## (2×1)-reconstructed Si(100) carrying one H on every dimer atom, etch step H2O2(g) → H2O (near the surface, with no covalent bond to it) + O (on its neighbour Si and the site's own Si), with the surface's Si-Si (the named bond) parted (the first reaction of H2O2 near the Si-Si back bond of (*Si)2(*SiH)SiF), 1.18 nm^2 surface supercell
r²SCAN+rVV10 results
remark: not checked against measurements
ΔE_ads before reaction (negative if bound): -0.41 eV
reaction energy from the separated reactants to the product: -5.35 eV

## α-cristobalite SiO2(101) with 4.9 F per nm², ligand transfer F* + Ga(CH3)3 → CH3* + GaF(CH3)2, which hands CH3 to a top Si atom (originally bonded to 3 O and 1 F), 1.63 nm² cell
rev-vdW-DF2//r²SCAN+rVV10 results
remark: not checked against measurements
ΔE_ads before reaction (negative if bound): -0.32 eV
net reaction energy including product desorption, relative to the separated reactants: -0.07 eV
final-state energy before desorption, relative to the separated reactants: -0.26 eV
ΔE_des of the gaseous product: 0.19 eV